a-SiO$_2$ slab with 4.1 surface OH per nm², reaction O-H* + Ru(acac)3 → O-Ru(acac)2* + Hacac (Ru(acac)3 = tris(acetylacetonato)ruthenium) at a full inhibitor layer of acetic acid (bound by AcOH + OH* → C2H3O2* + H2O; 3.4 per nm²), 1.45 nm² cell, gas at 10 Pa; transition-state theory on optB88-vdW//r2SCAN+rVV10 (remark: not checked against measurements; an unconfirmed saddle; crowded by its periodic images; one patch of a glass that a learned potential made; the slab has a lower form; with estimated vibrations); Arrhenius activation energy E$_a$ with the adsorbed state as initial state, T = 250 °C: 2.46 eV; log10 of the surface reaction rate constant relative to the adsorbed state, k in s⁻¹, T = 250 °C: -13.2
bare Ru(0001), reaction Hf(MeCp)2Me(OMe) → C14H19HfO* + H* (by C-H scission; Hf(MeCp)2Me(OMe) = methoxo(methyl)bis(methylcyclopentadienyl)hafnium) at a full inhibitor layer of trimethoxy(propyl)silane (bound by Si(nPr)(OMe)3 → SiC6H15O3* + ½ H2; 1.9 per nm²), less one molecule per cell,, 1.57 nm² cell, gas at 10 Pa; transition-state theory on optB88-vdW//r2SCAN+rVV10 (remark: not checked against measurements; an unconfirmed saddle; other bonds change too; with estimated vibrations); Arrhenius activation energy E$_a$ with the adsorbed state as initial state, T = 250 °C: 1.12 eV; log10 of the surface reaction rate constant relative to the adsorbed state, k in s⁻¹, T = 250 °C: 2.3; decadic logarithm of the reverse reaction rate constant, k in s⁻¹, at 250 °C: 2.6; log10 of the reactive sticking probability at 250 °C: -2.4
a-Si$_3$N$_4$ slab terminated by NH$_2$ (4.3 nm⁻²) and NH (4.3 nm⁻²), reaction N-H* + MoCl5 → N-MoCl4* + HCl at a full inhibitor layer of 2,2,6,6-tetramethyl-3,5-heptanedione (enol) (bound by Hthd + NH2* → C11H19O2* + NH3; 1.7 per nm²), 1.16 nm² cell, gas at 10 Pa; transition-state theory on HSE06-D3(BJ)//r2SCAN+rVV10 (remark: not checked against measurements; a higher saddle may lie on the way; from a constrained structure, not a true saddle; its edge-sharing tetrahedra may be unusually reactive; its electronic state is in doubt; one patch of a glass that a learned potential made; the slab has a lower form; with estimated vibrations); Arrhenius activation energy E$_a$ with the adsorbed state as initial state, T = 400 °C: 1.48 eV; log10 of the surface reaction rate constant relative to the adsorbed state, k in s⁻¹, T = 400 °C: -0.6
a-Al$_2$O$_3$ slab with 7.2 surface OH per nm², reaction Mo(CO)6 → Mo(CO)5* + CO at a full inhibitor layer of iodoethane (bound by EtI + H* → C2H5* + HI; 4.5 per nm²), less one molecule per cell,, 1.11 nm² cell, gas at 10 Pa; transition-state theory on ωB97M-V//r2SCAN+rVV10 (remark: not checked against measurements; an unconfirmed saddle; one patch of a glass that a learned potential made; the slab has a lower form; with estimated vibrations); Arrhenius activation energy E$_a$ with the adsorbed state as initial state, T = 250 °C: 1.29 eV; log10 of the surface reaction rate constant relative to the adsorbed state, k in s⁻¹, T = 250 °C: -0.4; decadic logarithm of the reverse reaction rate constant, k in s⁻¹, at 250 °C: 9.5; log10 of the reactive sticking probability at 250 °C: -11.6
W (110), bare, reaction [C2H6N]* + HfCp2Me2 → Me* + [C2H6N]Hf(C5H5)2Me (HfCp2Me2 = bis(cyclopentadienyl)dimethylhafnium) at a full inhibitor layer of bis(dimethylamino)dimethylsilane (bound by SiMe2(NMe2)2 → SiC4H12N* + C2H6N*; 1.3 per nm²), 1.48 nm² cell, gas at 10 Pa; transition-state theory on rev-vdW-DF2//r2SCAN+rVV10 (remark: not checked against measurements; with estimated vibrations); Arrhenius activation energy E$_a$ with the adsorbed state as initial state, T = 250 °C: 1.88 eV; log10 of the surface reaction rate constant relative to the adsorbed state, k in s⁻¹, T = 250 °C: -8.1; decadic logarithm of the reverse reaction rate constant, k in s⁻¹, at 250 °C: -6.0; Arrhenius desorption energy E$_{des}$ of the gaseous product, T = 250 °C: 0.90 eV; log10 k$_{des}$ (k$_{des}$ in s⁻¹) for the gaseous product at 250 °C: 12.6; log10 of the reactive sticking probability at 250 °C: -20.9